DFT results

| Crystal | Symmetry | Method | Result |
|---|---|---|---|
| In4CoSr | No. 51 | r2SCAN | G-modulus 33.7 GPa; tensile modulus 82.9 GPa; negative ratio of transverse to axial strain 0.23; density ρ 7.13 g/cm^3; modulus of hydrostatic compression 51.1 GPa; universal anisotropy 0.33 |
| ZrCe2S5 | No. 62 | r2SCAN | energy above hull (E_hull) 0.0 meV/atom; cohesive energy 5.78 eV atom⁻¹; density ρ 5.08 g/cm^3 |
| CdTlLiSe3 | No. 8 | r²SCAN+rVV10 shifted to the HSE06 gap | computed energy difference ΔE (absorption onset minus band gap) 0.05 eV; direct-transition absorption onset at α = 10 × 10⁴ cm⁻¹ 2.32 eV; absorption coefficient at 589 nm from direct transitions 7.2 per μm; ideal PCE at 0.5 μm absorber thickness (direct transitions only) 31.0 % |
| Sc4NiC2Bi | P-6m2 | r2SCAN | unscreened Drude plasma frequency ħω_p 3.65 eV; minimum Drude plasma frequency over polarization directions 0.83 eV; lowest plasmon energy ħω_pl 13.21 eV; α_s (opaque sample) 47 %; visible light transmittance of a 10 nm film 24 %; width of the energy range where the principal components of Re ε differ in sign 0.44 eV |